DFT results

* ZrS2, 2D sheet: PBE+D3(BJ) lattice constant a 3.642 Å, mean distance to the nearest neighbour 2.559 Å, height between the outermost atoms 2.917 Å
* LaCoNiGe2 (P4/mmm, tetragonal), superlattice with a 2 + 2 repeat: PBE (remark: doubtful) lattice constant a 4.177 Å, lattice constant c 20.09 Å
* TaNbN2 (P-6m2): PBE lattice constant a 2.956 Å, lattice constant c 11.57 Å, density 11.46 g/cm³, mean distance to the nearest neighbour 2.233 Å, mean distance from N to its 6 nearest neighbours 2.237 Å
* TiCoPtAl (Pmmm, orthorhombic): r2SCAN lattice constant a 3.516 Å, lattice constant b 3.863 Å, lattice constant c 4.030 Å, density 9.977 g/cm³, mean distance to the nearest neighbour 2.612 Å, mean distance from Ti to its 12 nearest neighbours 2.692 Å